Computed values

Formula	Symmetry	Case	Functional	Remark	Result	lab value
tetragonal Br2Cl4CsRbTe	I-4m2	-	r2SCAN+SOC	-	volume 33 Å³ per atom	-
orthorhombic ordered PbSe0.5Te0.5(100)	Pmmn	film 17.7 angstroms in thickness	DFT-HSE06	doubtful	specific surface energy 0.2 J m⁻²	-
CaPt2AlGe	P4/nmm	-	rMS-RPBEl	doubtful: it includes the strain energy of another functional's geometry	E_f -0.9 eV atom⁻¹	-
Nb2Ru2Au	P4/mbm	-	DFT-HSE06	-	electronic DOS in a window of about ±0.4 eV centered on the Fermi energy 0.440 states/eV per atom	-
orthorhombic CGaTi3	Cmmm	Vac_Ti (q = 0) (site 3 of 3), 30-atom supercell	DFT-HSE06	-	electronic DOS in a window of about ±0.4 eV centered on the Fermi energy 0.458 states/eV per atom	-
LuB12	Fm-3m	(001) surface, 11.1 Å film	DFT-HSE06	-	work function 5.5 eV	LuB12 (phase not stated): work function = 4.3 eV (compact sample, effective value at 1900 K, thermionic emission)
cubic AuSbSn(001)	P2_13	film 6.6 angstroms in thickness	DFT-r2SCAN	-	computed band gap 0.0 eV	-
orthorhombic Au3Ni13	Amm2	Li_Au (next to 2 Au and 10 Ni), substituted fraction x = 1/6	SevenNet-l3i5 (machine-learned potential)	-	substitution energy E_sub -0.9 eV	-
O5PV	-	neutral vanadium on the P site in a sheet, 28-atom supercell	MGGAC	-	E_vac − E_VBM 8.4 eV	-
Zr2Cu2P3	P-1	As substituting for P (next to 4 Cu and 3 Zr), 1 in 12	DFT-PBEsol	-	substitution energy E_sub 0.7 eV	-
orthorhombic MnNi5(010)	Cmmm	film 5.2 angstroms in thickness	PBEsol+DMFT	-	largest screened d-shell local moment in the paramagnetic phase 3.244 μ_B; max. instantaneous d moment 3.465 μ_B	-
MnTiVS4	Cm	-	DFT-HSE06	-	computed band gap 0.0 eV	-